ωB97M-V//ωB97X-D3(BJ) gives the gas-phase DEA reaction GeOF + e⁻ → GeF + O⁻ (remark: not checked against measurements) a thermochemical threshold energy at 0 K of 2.47 eV.